Computed values

NbO8TaTiV (No. 8) was studied in r²SCAN (remark: doubtful: it includes the strain energy of another functional's geometry), where its ΔE_mix vs. Cm Nb2TiVO8 and Cm Ta2TiVO8 equals 0.357 meV per atom.